Simulation summary

crystal	case	functional	remark	result
isolated slab with 16 metal-atom layers built from bulk P42/nmc Hf0.5Zr0.5O2 in the (100) orientation	hkl relative to a 3.6 Å × 3.6 Å × 5.2 Å cell, alternating Hf and Zr cation planes, unpassivated	r2SCAN on r2SCAN+rVV10 geometries	not checked against measurements	surface energy σ (mean of both faces) 1.41 J m-2; energy with respect to the bulk monoclinic (P21/c) phase 317.0 meV per cation; parent-crystal ΔE vs. bulk monoclinic (P21/c) 113.7 meV per cation; abs. face-to-face vacuum-level offset 0.00 eV
slab model of the orthorhombic Pca21 HfO2 (101) surface (free-standing, 8 cation layers)	polar axis c, in-plane lattice relaxed, with areas as cut, with 1 × (OH⁻ added on the positive face and H⁺ added on the negative face) per 36 Å² cell	r2SCAN on r2SCAN+rVV10 geometries	not checked against measurements	surface energy σ (mean of both faces, relative to the crystal and free H2O at 0 K) 1.26 J m-2; E_form from bulk monoclinic P21/c and free molecular H2O at 0 K 420.5 meV per cation; parent-crystal ΔE vs. bulk monoclinic (P21/c) 61.7 meV per cation
free-standing (001) slab of antipolar orthorhombic (Pbca) ZrO2 with 6 cation layers	hkl for a 10.1 × 5.3 × 5.1 Å cell, ε_biax = -3%, bare	r2SCAN on r2SCAN+rVV10 geometries	not checked against measurements	surface energy σ (mean of both faces, relative to the equally strained crystal) 1.76 J m-2; energy with respect to strain-free monoclinic bulk (P21/c) 602.5 meV per cation; energy of the corresponding bulk at the same strain with respect to unstrained monoclinic (P21/c) bulk 145.4 meV per cation; abs. face-to-face vacuum-level offset 0.00 eV